Formula  Space group  System  Theory  Remark  Result
non-crystalline In-Ga oxide of metal composition In:Ga = 3:1  -  O atom (bonded to 3 In and 1 Ga; 2.88 Å from the defect) at interstitial H (charge +1; as a hydroxyl; nearest metals Ga at 2.4 Å, In at 2.6 Å, In at 2.7 Å, In at 2.8 Å and In at 3.1 Å)  r²SCAN  not checked against measurements; a learned potential made the glass; without the cell's charged background, about 0.2 eV higher per unit of positive charge; with the core hole its sign may differ  initial-state O 1s binding energy relative to the average for oxygen in the defect-free film -0.06 eV; ΔEB(O 1s, initial state) with respect to the same site in the defect-free cell 0.15 eV
amorphous In-Ga oxide (In:Ga = 1:5)  -  Ga atom (neighbours O at 1.82, 1.84 and 1.88 Å; H at 1.59 Å; nearest metal Ga at 2.87 Å; 1.59 Å from the defect) at an O vacancy holding two H (charge +2; as one H on metal and a hydroxyl; the missing O was bonded to 3 Ga; nearest metals Ga at 1.8 Å, Ga at 2.1 Å, Ga at 2.1 Å, Ga at 3.1 Å and Ga at 3.6 Å)  r2SCAN ΔSCF  not checked against measurements; a learned potential made the glass; without the cell's charged background, about 0.2 eV higher per unit of positive charge  Ga 2p binding energy relative to the average for gallium in the defect-free film -0.03 eV
MnCl2(10-14)  -  reaction Mn* + 2 Cl* + CNCH3(g) → Mn vacancy + MnCl2(CNCH3)(g) at a top Mn atom (originally bonded to 5 Cl), 1.58 nm² cell  HSE06-D3(BJ)//r2SCAN+rVV10  not checked against measurements  overall reaction energy, normalized per atom removed 2.06 eV
diamond (C)  -  N-B pair (NC–BC), charge -1, spin 1/2, about Cs symmetry, nucleus: N with 2 C at 1.45 Å and 1 B at 1.52 Å, part of the defect, 2.0 Å from the atom with the most spin  PBEsol on HSE06 geometries  -  isotropic ¹⁴N hfcc 84.4 MHz; ¹⁴N dipolar HFCC A_dip (A∥ = A_iso + 2A_dip) 10.9 MHz; ¹⁴N nuclear quadrupole coupling constant -3.49 MHz; ∫(ρ↑ − ρ↓) dV over the atom's Voronoi cell 0.197 electrons
bixbyite In2O3  No. 206  Cd at the In position (CdIn), at the In site with 6 O neighbors (average distance 2.19 Å), spin moment 2 μB in the +1 charge state and 1 μB in the 0 charge state  HISS  the same atoms are lower as another defect; such values missed their lab check  vertical optical emission energy, conduction band to defect, charge +1 before capture 1.47 eV
surface reaction SiH4(ads) + F(ads) → SiH3(ads) + HF(ads) on Rh(111) bearing 11.9 preadsorbed F per nm²  -  periodic surface cell of 1.01 square nanometres  optB88-vdW//rev-vdW-DF2  the same calculation in rev-vdW-DF2 missed its lab check on clean surfaces' barriers; an adsorbed state may be short-lived; a lower path, on which other bonds change too, may exist  activation barrier for the back reaction starting from separately adsorbed products 2.64 eV
alpha-quartz SiO2  -  Ge-Ga pair (GeSi–GaSi), charge state +1, total spin 1, approximate point group C1  DD-PBE0 on HSE06 geometries  -  total spin population on the Ga atoms -0.01 electrons; total spin population on the Ge atoms -0.01 electrons; total spin population on the O atoms 2.04 electrons; total spin population on the Si atoms -0.02 electrons
reaction Ru(dmbd)(CO)3* → Ru(CO)3* + dmbd* on Al-terminated RuAl(100) precovered with 6.2 CH3 per nm²  -  1.61 nm² cell, dmbd: 2,3-dimethylbutadiene  rev-vdW-DF2  this method missed its lab check on clean surfaces' barriers; a lower path may have been missed; DFT didn't follow the whole path  intrinsic activation energy of the surface step, from the adsorbed reactant 1.37 eV; apparent activation energy relative to the gas-phase reactant 0.73 eV
HfO2  Pca21  F on O's site next to Sc on Hf's site, charge -1, spin 1/2, on the O site with 3 Hf at a mean 2.10 Å, about C1 symmetry, nucleus: Hf with 6 O at 2.06 to 2.34 Å and 1 F at 2.32 Å, with the most spin  HSE06  this charge is never the stable one; the electron may be partly the host's own  ∫(ρ↑ − ρ↓) dV over the atom's Voronoi cell 0.239 electrons; s-orbital spin population in the atom's PAW sphere 0.002 electrons; l = 1 component of the spin population in the atom's PAW sphere 0.003 electrons; integrated d spin density inside the atomic PAW sphere 0.207 electrons
5-layer stack of BN in Ab Bc Cb Bc Ab stacking  -  bottom-up stacking notation, uppercase anions  optB86b-vdW  not checked against measurements; this method probably binds layers somewhat too strongly  per-interface interlayer cohesive energy 25.42 meV Å⁻²
H_i near a-Al2O3 on β-Ga2O3(-201)  -  4.3 Å into the β-Ga2O3 from interface 1, bonded to 1 O at charge +1, bonded to 2 Ga at charge -1, Fermi level at the VBM of β-Ga2O3, against H2 molecules  HSE06  one site in one model; not checked against measurements  formation energy for a defect charge of +1 -3.04 eV; formation energy for a defect charge of -1 5.70 eV
neutral Si–N hydrolysis of Si(NH2)2(OH)-NHSiH3 (Si3N4 cluster model) in water  -  no additional explicit H2O molecules, 1 mol/L etchant, associative route  DLPNO-CCSD(T)/CBS//B3LYP-D4 plus ωB97M-V/SMD solvation  this method missed its lab check; probably overstates the barrier, as another protonated group would leave first; ωB97M-V's Si-N barriers are far below those from measured etch rates  Gibbs free energy of activation ΔG‡ at 25 °C for the greatest climb from the reactants or any previously reached minimum 104.5 kJ mol⁻¹; lg(k/s⁻¹) per bond from Eyring theory in pure H2O at 25 °C -5.5
H_i in a-In-W-O (In:W = 5:1)  -  18 sampled electron trap sites, EF at the CBM  HISS  a learned potential made the glass; not checked against measurements; single trapped electrons weren't searched, and may be lower in hybrids  share of sites most stable in charge state +1 56 %; share of sites most stable in charge state -1 44 %
a shorted capacitor of polar (Pca21) ZrO2 (111) between Ru(0001) electrodes  -  6 cation planes thick, hcp Ru strained to fit the film, abrupt single-domain model, polarization counted from cubic fluorite, with 1 O removed for each outermost cation at its top interface, polarized toward the top interface  TASK on r2SCAN+rVV10 geometries  the same calculation in HSE06 missed its lab check  electron Schottky barrier height with polarization pointing away from the interface 1.83 eV; electron SBH at the interface on the head side of the polarization vector 1.40 eV; hole Schottky barrier height with polarization pointing away from the interface 3.24 eV; Schottky barrier for holes ΦBp (P toward the contact) 3.68 eV
Cu  No. 225  random substitution of copper by indium, 25.0 defects per 100 lattice sites  PBEsol  the lattice partly rebuilt itself on relaxing; a cell changed shape, which a film might not allow  rms displacement u_rms of atoms from their lattice sites 0.76 angstrom; maximum principal strain of any cell against the equal-volume ideal crystal, uncertainty up to 2 percentage points 13.9 %
ordered Hf0.5Zr0.5O2  No. 7  H-C pair (H(i)–C(O)), 1Hf+2Zr-coordinated O site (mean 2.11 Å), net spin polarization 0 μB in the +1 charge state and 1 μB in the 0 charge state  HSE06  a lower electronic state was found; one charge is never the lowest (negative U); the carrier changes its orbital on the way; one vibration describes it poorly; the host also self-traps holes; such barriers missed their lab check, and real ones can be far lower  classical barrier to hole trapping by the defect in charge state 0, from configuration-coordinate curves 0.24 eV